First-principles data

At the TPSS level, intermetallic Al5Ni (space group P4/mmm, no. 123) (remark: doubtful: it includes the strain energy of another functional's geometry) shows an E_f of -0.21 eV/atom.